| Compound | Symmetry | System | Theory | Result | measured |
|---|---|---|---|---|---|
| triclinic NH$_4$Al$_6$(C$_3$H$_6$ON$_5$)F$_{20}$·H$_2$O | P1 | gap: G0W0 | the Bethe-Salpeter equation (on r2SCAN's bands, from G0W0's gap) | calculated optical gap (first bright exciton, based on the G₀W₀ band gap) 5.85 eV | - |
| rhombohedral Zn$_3$InAlO$_6$ | R3m | - | an optimally tuned hybrid (PBE-based) | optimally tuned short-range exact-exchange fraction 32.3 %; spread of the Wannier function used for tuning 0.86 Å² | - |
| tetragonal Sc$_2$RhIn | P4/mmm | - | r2SCAN | E$_{form}$ -0.79 eV atom⁻¹ | - |
| tetragonal Ca$_4$YIr | I4/m | - | r2SCAN, from the optical spectrum | ħω_p (Drude) 2.65 eV | - |
| K4BeSb2 | R-3m | - | HSE06 | calculated band gap 1.69 eV | - |
| cubic LaCu$_3$Ga$_4$O$_{12}$ | Im$\bar{3}$ | temperature: 300 | Boltzmann equation in the hybrid HSE06 | mean frequency-normalised phonon linewidth at 300 K from HSE06 Boltzmann transport 1.32 % | - |
| NiAs-type magnesium selenide(10$\bar{1}$1) surface | P6$_3$/mmc | - | r2SCAN | surface formation energy 0.66 J/m2 | - |
| orthorhombic Be$_5$Si$_3$ | Cmcm | wavelength: 633, thickness: 10 | r2SCAN | b* value -4; CIELAB chroma 4; solar absorptivity of a planar surface 51 %; T$_{vis}$ (daylight, 10 nm thick film) 27 %; hyperbolic window width ΔE 0.00 eV; reflectivity difference ΔR between polarisations at λ = 633 nm 8 points | - |
| SiO2 | C2/m | - | r2SCAN | elastic shear modulus 55 GPa; Young's modulus 135 GPa | SiO2 (amorphous): shear modulus 31.5 GPa (fused silica fibre); SiO2 (amorphous, fused quartz): Young's modulus 73 GPa |
| hexagonal MgNi$_3$Rh$_3$P$_4$(20$\bar{2}$1) surface | P$\bar{6}$m2 | spin polarization neglected | r2SCAN | surface formation energy 1.26 J/m2 | - |
| monoclinic Cs$_3$TaSb$_8$ | C2 | - | r2SCAN | mean atomic volume 48.0 Å^3/atom | - |
| orthorhombic ZrSn$_3$O$_8$ | Immm | - | r2SCAN | mean atomic volume 12.3 Å^3/atom | - |
| orthorhombic MgTa$_2$Se$_4$ | Pnnm | - | r2SCAN | total magnetic moment per atom 0.00 μB per atom | - |
| tetragonal Al$_{10}$Si$_2$P$_7$ | I$\bar{4}$m2 | - | r2SCAN | density 2.33 g/cc; signed distance to the hull of all other phases (positive above) 64 meV per atom; cohesive energy of the solid 4.11 eV atom⁻¹; Fermi-level density of states 0.09 per eV per atom | - |
| tetragonal NaAgGa$_2$Te$_4$ | I$\bar{4}$2m | - | r2SCAN+rVV10 | B$_0$ 38 GPa | - |
| cubic Cu$_4$ZrSe$_4$ | P$\bar{4}$3m | temperature: 300, bands: hse06, doping: 19 | Boltzmann transport with scattering in proportion to the density of states (r2SCAN's bands fitted to HSE06's, with spin-orbit coupling) | Seebeck coefficient α at 300 K for 10¹⁹ cm⁻³ electron doping with relaxation time τ ∝ 1/DOS -253 uV/K; p-type Seebeck coefficient S (10¹⁹ cm⁻³, 300 K, DOS-proportional scattering) 476 uV/K | - |